Simulation summary

Formula; Symmetry; Method; Elastic constant (C11) [GPa]; Elastic constant (C12) [GPa]; Elastic constant (C13) [GPa]; Elastic constant (C33) [GPa]; Elastic constant (C44) [GPa]; Elastic constant (C66) [GPa]
Pd9AuBi2; P4/mmm; DFT (r2SCAN); 185; 137; 135; 182; 57.9; 53.9